Compound, System, Theory, Remark, Enthalpy change from the free reactants at 298 K [kJ/mol]
pre-reaction complex of the gas-phase protolysis SiCl2(OH)2 + H2O → SiCl(OH)3 + HCl, singlet, PBE0-D3(BJ)//ωB97X-D3(BJ), not checked against measurements, -31.1
the product complex of the gas-phase ligand exchange Ti(N(CH3)2)4 + Al(CH3)2Cl → Ti(N(CH3)2)3Cl + Al(N(CH3)2)(CH3)2, singlet, PBE0-D3(BJ)//ωB97X-D3(BJ), not checked against measurements, -151.5
"reactant complex of the gas-phase oxidative addition Rh(Me-amd)(CO) + CH4 → RhH(Me-amd)(CH3)(CO) (Me-amd = N,N'-dimethylacetamidinate)", "singlet; Me-amd: N,N'-dimethylacetamidinate", r2SCAN-D4//ωB97X-D3(BJ), not checked against measurements, -61.2
reactant complex (RC) for the abstraction Ti(CH3)Cl3(g) + Cl(g) → Ti(CH2)Cl3(g) + HCl(g), doublet, PW6B95-D3(BJ)//ωB97X-D3(BJ), not checked against measurements, -52.8
product complex of Al(N(CH3)2)3 + Si2H6 → Al(N(CH3)2)2(SiH3) + SiH3N(CH3)2 (gas-phase silylation), singlet, ωB97M-V//ωB97X-D3(BJ), not checked against measurements, -64.6
product complex of the gas-phase ligand exchange MoO2(acac)2 + BH3 → MoH(O)2(acac) + BH2OC(CH3)(CHC(CH3)(O)), singlet; acac: acetylacetonate, ωB97M-V//ωB97X-D3(BJ), not checked against measurements, -110.0
an intermediate of the gas-phase ligand exchange ZrCl4 + BBr3 → ZrBrCl3 + BBr2Cl, "singlet, with both the old and the new bonds", ωB97M-V//ωB97X-D3(BJ), not checked against measurements, -25.0
the reactant complex of the gas-phase ligand exchange WO(CH3)2F2 + Al(CH3)3 → WO(CH3)3F + Al(CH3)2F, singlet, ωB97M-V//ωB97X-D3(BJ), not checked against measurements, -53.1
product complex of the gas-phase protolysis Rh(acac)(cod) + HN(CH3)2 → Rh(N(CH3)2)(cod) + Hacac, "singlet; Hacac: acetylacetone (enol), acac: acetylacetonate, cod: 1,5-cyclooctadiene", PW6B95-D3(BJ)//ωB97X-D3(BJ), not checked against measurements, 97.0
pre-reaction complex of the gas-phase protolysis Mo(CH3O)Cl3 + CH3OH → Mo(CH3O)2Cl2 + HCl, triplet, PW6B95-D3(BJ)//ωB97X-D3(BJ), not checked against measurements, -82.2
encounter complex Nb(N(CH3)2)5·H preceding the gas-phase abstraction that forms Nb(CH3NCH2)(N(CH3)2)4 + H2, doublet, ωB97M-V//ωB97X-D3(BJ), not checked against measurements, -55.6
exit-channel complex of the gas-phase TaF5 + GeH4 → TaHF4 + GeH3F ligand exchange, singlet, r2SCAN-D4//ωB97X-D3(BJ), not checked against measurements, 77.3
reactant complex of the gas-phase abstraction Ir(EtCp)(CO)2 + H → Ir(cyclo[C(CH2CH2)CHCHCHCH])(CO)2 + H2, doublet, PW6B95-D3(BJ)//ωB97X-D3(BJ), not checked against measurements, -106.6
product complex of the gas-phase abstraction Co(tmeda)Cl2 + NH2 → Co(CH3N(CH2)CH2CH2N(CH3)CH3)Cl2 + NH3, triplet; tmeda: tetramethylethylenediamine, ωB97M-V//ωB97X-D3(BJ), not checked against measurements; spin-contaminated, -127.1
entrance-channel complex of the gas-phase RhCl(PF3) + H2S → RhH(SH)Cl(PF3) oxidative addition, triplet, PBE0-D3(BJ)//ωB97X-D3(BJ), not checked against measurements, -72.9
an intermediate of the gas-phase ligand exchange RhHF5 + SiH4 → RhH2F4 + SiH3F, "quartet, whose only reacting bonds are the old Rh-F and the new Si-F", PW6B95-D3(BJ)//ωB97X-D3(BJ), "not checked against measurements; a species has a lower, rearranged form", -221.2
product complex of the gas-phase ligand exchange WH2Cp2 + TiCl4 → WHCp2Cl + TiHCl3, singlet, ωB97M-V//ωB97X-D3(BJ), not checked against measurements, 15.4
post-reaction adduct of the vapor-phase protonolysis Ta(N(CH3)2)5 + HCOOH → Ta(N(CH3)2)4(HCOO) + HN(CH3)2, singlet, PW6B95-D3(BJ)//ωB97X-D3(BJ), not checked against measurements, -139.4
reactant complex of the gas-phase addition Ta((CH3)3CN)(N(CH3)2)3 + HCl → Ta((CH3)3CNH)(N(CH3)2)3Cl, singlet, PW6B95-D3(BJ)//ωB97X-D3(BJ), not checked against measurements, -34.6
exit-channel complex of the gas-phase PtCl2(CO)2 + Ga(CH3)3 → Pt(CH3)Cl(CO)2 + Ga(CH3)2Cl ligand exchange, singlet, r2SCAN-D4//ωB97X-D3(BJ), not checked against measurements, -139.5
the reactant complex of the gas-phase ligand exchange SiF(CH3)3 + Al(CH3)3 → Si(CH3)4 + Al(CH3)2F, singlet, r2SCAN-D4//ωB97X-D3(BJ), not checked against measurements, -51.6
precursor complex in the gas-phase ligand metathesis of Hf(CH3)2I2 with Al(CH3)3 giving Hf(CH3)3I and Al(CH3)2I, singlet, r2SCAN-D4//ωB97X-D3(BJ), not checked against measurements, -68.3
IrCl3···SiF2 reactant complex on the gas-phase insertion pathway to Ir(SiClF2)Cl2, triplet, r2SCAN-D4//ωB97X-D3(BJ), not checked against measurements; strong spin-orbit coupling is left out, -215.4
the reactant complex of the gas-phase abstraction Zn(C2H5)2 + CH3 → Zn(C2H4)(C2H5) + CH4, doublet, PBE0-D3(BJ)//ωB97X-D3(BJ), not checked against measurements, -14.4
product complex of the gas-phase ligand exchange Hf(N(CH3)2)4 + SiH(CH3)3 → HfH(N(CH3)2)3 + Si(CH3)3(N(CH3)2), singlet, PW6B95-D3(BJ)//ωB97X-D3(BJ), not checked against measurements, -5.9
reactant complex of the gas-phase oxidative addition WCp2 + SiH2Cl2 → W(SiH2Cl)Cp2Cl, triplet, PW6B95-D3(BJ)//ωB97X-D3(BJ), not checked against measurements; strong spin-orbit coupling is left out, -53.7
reactant complex (RC) for the abstraction Al(C2H5)3(g) + Cl(g) → Al(CH3CH)(C2H5)2(g) + HCl(g), doublet, r2SCAN-D4//ωB97X-D3(BJ), not checked against measurements, -265.9
reactant complex of the gas-phase abstraction Ru(EtCp)(dmpd) + F → Ru(cyclo[C(CHCH3)CHCHCHCH])(dmpd) + HF, "doublet; dmpd: 2,4-dimethylpentadienyl", PBE0-D3(BJ)//ωB97X-D3(BJ), not checked against measurements, -229.9
entrance-channel complex of the gas-phase RhH(CO)3 + PH3 → RhH2(PH2)(CO)3 oxidative addition, singlet, ωB97M-V//ωB97X-D3(BJ), not checked against measurements, -70.0
entrance-channel complex of the gas-phase Mo(CH2CHCHCH2)2 + Si2H6 → Mo(CH2CHCHCH2)2(SiH3)2 oxidative addition, triplet, PW6B95-D3(BJ)//ωB97X-D3(BJ), not checked against measurements, -53.1
reactant complex of the gas-phase reaction MoH2Cp2 + Si(OCH3)(OSiH3)3 → MoH(OSi(OSiH3)3)Cp2 + CH4, singlet; second reactant: a molecular model of a methoxy group; surface modeled: silica, PW6B95-D3(BJ)//ωB97X-D3(BJ), not checked against measurements, -38.8
pre-reaction complex of the gas-phase protolysis HfCl4 + CH3CH2OH → Hf(CH3CH2O)Cl3 + HCl, singlet, ωB97M-V//ωB97X-D3(BJ), not checked against measurements, -87.7